Simulation summary

Q: What does r2SCAN give for a (11-24) grain boundary in Ru with S in hole 3?
A: The segregation energy normalised per defect is -2.72 eV, the grain-boundary energy γGB is 0.593 J/m², the volume expansion per unit boundary area is 0.686 Å and the resistance-area product is 0.8583 fΩ m².

Q: What does PET-MAD (a learned potential) give for a (10-11) grain boundary in Ru with C in hole 2 and C in hole 3?
A: The segregation energy normalised per defect is -0.233 eV and the volume expansion per unit boundary area is 0.885 Å.

Task: estimate the PET-MAD (a learned potential) result for a Σ = 3 (111) boundary in molybdenum with carbon occupying interstice 1 (3-fold cell).
Answer: segregation energy normalised per defect -1.57 eV and volume expansion per unit boundary area 0.272 Å

Q: What does r2SCAN give for the second structure of the Σ = 5 (210) boundary in copper with C occupying interstice 1, one O atom in each of interstices 2 and 3, and another C replacing the Cu atom at the roomy site?
A: The segregation energy normalised per defect is -1.14 eV, the grain-boundary energy γGB is -1.45 J/m², the volume expansion per unit boundary area is 1.46 Å and the resistance-area product is 2.088 fΩ m².

Task: estimate the PET-MAD (a learned potential) result for a Σ17(223) grain boundary in Cu with C in hole 1 and C in hole 2, in a 2-fold cell.
Answer: segregation energy normalised per defect -0.815 eV, grain-boundary energy γGB 0.217 J/m² and volume expansion per unit boundary area 0.304 Å

Task: estimate the PET-MAD (a learned potential, grain ang: 18, relaxed ang: 12) result for a Σ11(113) grain boundary in Ir with P for its roomy atom.
Answer: segregation energy normalised per defect -0.938 eV, grain-boundary energy γGB -0.759 J/m² and volume expansion per unit boundary area 1.28 Å

Q: What does PET-MAD (a learned potential, grain ang: 18, relaxed ang: 12) give for the Cl-doped Σ7(111) Ir twist boundary (spacious substitutional site)?
A: The segregation energy normalised per defect is -1.46 eV and the volume expansion per unit boundary area is 0.497 Å.

Task: estimate the PET-MAD (a learned potential) result for a Σ = 3 (112) boundary in copper with oxygen occupying interstice 1 (3-fold cell).
Answer: segregation energy normalised per defect -0.698 eV and volume expansion per unit boundary area 0.351 Å